With LDA, we obtain for ordered AgInZrTe₁.₅Se₁.₅ (Pm, no. 6) a computed Eg of 0.16 eV.

Calculations on AlB2-type LuB₂ (P6/mmm, no. 191) with HISS yield a computed Eg of 0.00 eV.